Computed values

formula	case	functional	remark	energy difference between polarization states (up minus down) [J/m2]
shorted capacitor of wurtzite Al0.67Sc0.33N (0001) on Pt(111) and under W-ended WN(0001)	8 cation planes thick, ordered alloy with zigzag chains of the rarer cation, fcc Pt and NiAs-type WN strained to fit the film, abrupt single-domain model	spin-polarized r2SCAN+rVV10 on geometries relaxed without spin	not checked against measurements	1.96